We ran r²SCAN on interstitial H in amorphous In-Hf-O with an In/Hf atomic ratio of 5/1 (average of O sites with first-shell composition In1Hf2) (remark: a learned potential made the glass; not checked against measurements) and found that its ΔE_site relative to the average oxygen site (charge +1) is 0.10 eV.